First-principles data

Crystal, Symmetry, System, Theory, Remark, Result
vapor-phase conversion of WOF4 and In(CH3)3 into WO(CH3)F3 and In(CH3)2F by exchange of ligands, -, -, PBE0-D3(BJ)//ωB97X-D3(BJ), not checked against measurements, "transition-state enthalpy at 298 K (relative to the separated reactants, singlet path, step 2 of 2) 14.5 kJ/mol"
amorphous SiO2 with 4.1 OH per nm², -, "etch step (*O)SiF3 + HCl(g) + H2O(g) → *OH + H2O(g) + SiClF3(g) (HCl breaking the last Si-O back bond, with H2O as the proton's relay; once the site has reacted with 2 HF), at a site where one Si atom starts bonded to F at 1.56, F at 1.57, F at 1.57, O at 1.60 Å, 1.45 nm² cell", HSE06-D3(BJ)//r²SCAN+rVV10, "not checked against measurements; one patch of a glass that a learned potential made; one site of one small amorphous model; the surface is metastable, as it has a lower form", "reaction energy (from the separated reactants to the separated products) 0.33 eV; reaction energy (from the separated reactants to the adsorbed products, before desorption) -0.37 eV; desorption energy of both gaseous products 0.70 eV"
an extra La atom in amorphous Si4O5N2, -, "charge +1, mean over cells", r2SCAN, a learned potential made the glass, net spin moment (at the start of migration) 0.0 μB; distance from La to its nearest atom (at the start of migration) 2.18 Å; strain energy of the glass (at the start of migration) 6.78 eV
4H-silicon carbide, -, "F_{C}–Ge_{Si} complex, 4H polytype, charge 0, spin 1/2, on the hexagonal site of Si and the quasi-cubic site of C, about C1 symmetry, nucleus: Si with 4 C at 1.89 to 1.90 Å, 2.66 Å from the atom with the most spin", r²SCAN on HSE06 geometries, -, net spin on the atom (in its Voronoi cell) 0.066 electrons
beryllium oxide, P6_3mc, "wurtzite structure, in shear on (0001) along [1-100], other stresses relaxed", r2SCAN, -, true shear stress (at 1.4% shear strain) 2.05 GPa; true shear stress (at 3.5% shear strain) 5.09 GPa; true shear stress (at 7% shear strain) 9.98 GPa; true shear stress (at 10.5% shear strain) 14.5 GPa; true shear stress (at 14% shear strain) 18.4 GPa; true shear stress (at 17.5% shear strain) 21.7 GPa
rock-salt ZnO with 8.33% In substitution and 4.17% compensating cation vacancies (both per cation site), -, "stress-free, one quasi-random Zn42In4O48 cell", r²SCAN+rVV10, this method missed its lab check, energy relative to the wurtzite phase 75.5 meV per formula unit
α-alumina, -, "Zn_{Al}–Cu_{i} complex, charge +1, spin 1/2, about C1 symmetry, nucleus: O with 4 Al at 1.91 to 2.10 Å and 1 Cu at 1.97 Å, 1.97 Å from the atom with the most spin", r²SCAN on HSE06 geometries, -, quadrupole coupling eQVzz/h of ¹⁷O 2.03 MHz; net spin on the atom (in its Voronoi cell) 0.078 electrons
"Ge- and Ce-codoped o-Hf0.5Zr0.5O2 (Pca2₁), Ge at 6.25% and Ce at 6.25% of the cation sublattice", -, "stress-free, one quasi-random Hf14Zr14Ge2Ce2O64 cell", r2SCAN, "not checked against measurements; uncertain, as one strain is very soft", Hill bulk modulus 181 GPa; Hill shear modulus 83 GPa
reaction HCOOH* → HCO* + OH* on Ir(211) precovered with 1.6 hfac per nm², -, "1.82 nm² cell, hfac: hexafluoroacetylacetonate", r²SCAN+rVV10//rev-vdW-DF2, "the same calculation in rev-vdW-DF2 missed its lab check on clean surfaces' barriers; the barrier may be too high, as the path starts above the reactants' lowest state", activation barrier from the adsorbed reactant 0.95 eV; reverse activation barrier from the separately adsorbed products 1.57 eV
wurtzite ZnO with Mn on 25% of the cation sites, -, "stress-free, one quasi-random Zn36Mn12O48 cell", r²SCAN+rVV10, an electronic state is unsure, volume per cation site 24.12 Å³; c/a ratio 1.607; mean internal parameter u 0.3804; net spin moment of the cell (from a start with parallel spins) 60 μB
pre-reactive complex for the protonolysis reaction Ga(NH2)F2 + NH3 → Ga(NH2)2F + HF in the gas phase, -, singlet, PW6B95-D3(BJ)//ωB97X-D3(BJ), not checked against measurements, enthalpy at 298 K relative to the separated reactants -114.2 kJ/mol
non-crystalline In–Ga–Zn oxide with [In]:[Ga]:[Zn] = 2:1:1, -, "Ga atom (with a share of the trapped electrons; neighbours O at 1.87, 1.95 and 1.96 Å; nearest metal In at 2.66 Å; 1.62 Å from the defect) at an O vacancy with one H 2.3 Å away (charge -1; as H on metal; the missing O was bonded to 1 In, 1 Ga and 1 Zn; the metals nearest to the vacant site are Ga at 1.6 Å, In at 1.8 Å, Zn at 2.6 Å, Zn at 2.9 Å and Ga at 3.4 Å)", LAK on r²SCAN geometries, "such values missed their lab check; a learned potential made the glass; metals trap two of the electrons, and in HSE06 such forms are almost never as stable as charge +1", quadrupole coupling C_Q of ⁷¹Ga -26.2 MHz; field-gradient asymmetry η 0.71
Al2O3 layer on the (0001) surface of Al0.25Ga0.75N, -, Al atom (bonded to 4 O at 1.70 to 1.83 Å; 2.5 Å from the defect's centre; 4.5 Å into the amorphous Al2O3 from the interface at the Ga face (0001) of Al0.25Ga0.75N) at interstitial H (charge -1; 3.4 Å into the amorphous Al2O3 from the interface at the Ga face (0001) of Al0.25Ga0.75N) in a stack, PBEsol ΔSCF on HSE06 geometries, atoms' shifts narrowly missed their lab check; one small model of the interface; the glass has partly ordered; the frozen core made Al's shifts 12% off in test molecules; includes this model's interface dipole, core-level Al 2p binding-energy shift (relative to the mean line inside the Al0.25Ga0.75N without the defect) 0.42 eV; initial-state part of the Al 2p shift (relative to the mean line inside the Al0.25Ga0.75N without the defect) -0.30 eV; final-state (screening) part of the Al 2p shift (relative to the mean line inside the Al0.25Ga0.75N without the defect) 0.72 eV
amorphous-phase Hf2Si2O5N2, -, "reaction Hf-O + H2 → Hf-H + H-O of one molecule with one Hf-O bond, at one 2.33 Å bond picked as typical, with the attacked Hf bonded to 5 O and 2 N, and the leaving O to 1 Si and 2 Hf at angles of 87° and 108° to the bond", r²SCAN+rVV10, a learned potential made the glass, "calculated gap of the cell at Γ (before the molecule comes) 3.23 eV; calculated gap of the cell at Γ (with the molecule beside it, before it reacts) 3.46 eV"
Ti diffusion along the Σ17 (530)[001] symmetric tilt grain boundary in bcc Mo, -, -, r2SCAN, this method missed its lab check, energy of the substitutional Ti above the most stable state of Ti there 0.00 eV; energy of the pair of substitutional Ti and a vacancy on Mo sites above the most stable state of Ti there 1.24 eV; energy of the Ti interstitial or interstitialcy above the most stable state of Ti there 1.48 eV
"loss of one H atom from adsorbed CH2CCHC(CH2)O to the Al/Ru-terminated RuAl(110) surface, leaving CH2C(O)CHCCH* and H*", -, -, RPBE//rev-vdW-DF2, -, activation barrier from the adsorbed reactant 0.26 eV
titanium disilicide, Cmcm, "C49 structure, axes a < c < b", r2SCAN, -, Bader charge of Si (on the site beside 2 Si and 6 Ti) -0.75 e; Bader charge of Ti (on the site beside 10 Si) 1.21 e; Bader charge of Si (on the site beside 4 Si and 4 Ti) -0.46 e
bare TiC(100) surface, -, "ordered monolayer of the thiol C12H26S (R-SH → RS* + ½ H2, R = dodecyl), 5.36 molecules per nm², 1 per cell", optB88-vdW on rev-vdW-DF2 geometries, not checked against measurements; noisy by about 0.05 eV, work function of the uncoated surface 4.69 eV
Pd2Si, P-62m, Na migration by the interstitial mechanism, r2SCAN, -, Bader charge of Na (in the lowest state) 0.76 e; magnetic moment of Na (in the lowest state) 0 μB; relaxation volume (in the lowest state) 20.6 Å³; shortest Na-Pd distance (in the lowest state) 2.56 Å; shortest Na-Si distance (in the lowest state) 2.75 Å
"hydroxylated monoclinic HfO2(-111), with 2.3 terminal OH, 2.3 bridging OH and 2.3 H2O per nm²", -, "surface Hf atom (bonded to 7 O, and to F of the adsorbate; 2.4 Å below the adsorbate-free surface's top heavy atom) beside intact adsorbed MoF6, coverage 0.76 per nm²", r²SCAN on r²SCAN+rVV10 geometries, a bond of the surface opens, "Bader charge of Hf (ground state) 2.66 e; Bader charge of Hf (with the core hole, counting its charge) 2.82 e"
Sn(NMe2)4 adsorbed on bare In0.5Ga0.5As(110), -, "coverage 0.51 per nm², intact", RPBE-D3//r²SCAN+rVV10, "the same calculation in r2SCAN+rVV10 missed its lab check; partly dissociated, with a bond stretched by over 18%; the alloy is an ordered stand-in", adsorption energy (negative if bound) -1.71 eV
"(Sr,Ta)-codoped Hf0.5Zr0.5O2 in the non-polar Pbcn phase, with Sr on 6.25% and Ta on 12.5% of cation sites", -, "stress-free, one quasi-random Hf13Zr13Ta4Sr2O64 cell", r²SCAN+rVV10, -, effective coordination number of Ta 5.6; mean bond length of Ta 1.984 Å; effective coordination number of Hf 5.9; mean bond length of Hf 2.092 Å; effective coordination number of Zr 5.7; mean bond length of Zr 2.091 Å
bare Rh(111), -, "ordered monolayer of the phosphonic acid C6H2F5O3P (R-PO(OH)2 → RPO3H* + ½ H2, R = pentafluorophenyl), 2.68 molecules per nm², 1 per cell", r²SCAN+rVV10 on rev-vdW-DF2 geometries, not checked against measurements, "reaction energy per molecule (from the uncoated surface and the gas, negative if favourable) -2.11 eV; work function of the uncoated surface 5.24 eV"
"CH4 adsorbate on zinc-blende ZnS(110) carrying one H2S per outermost Zn, a third of them dissociated (SH + H)", -, "coverage 0.82 per nm², intact", HSE06-D3//r²SCAN+rVV10, not checked against measurements, adsorption energy (negative if bound) -0.18 eV